Simulation summary

HSE06+D3 predicts that a sheet of Zr2Se3Te (space group Cm) (1 layer) has a valence band maximum below the vacuum level of 5.48 eV. HSE03 predicts that the (010) face of Ga₄BNP₄ (space group Cm) (film 5.4 angstroms in thickness) has a valence band maximum below the vacuum level of 5.76 eV. HISS+SOC gives the (001) surface of LuInO3 (space group Pnma) (10.8 Å film) a valence band maximum below the vacuum level of 7.27 eV. GGA-PBEsol predicts that the (010) surface of RbCaBrI2 (space group P21/m) (9.2 Å film) has a valence band maximum below the vacuum level of 5.82 eV.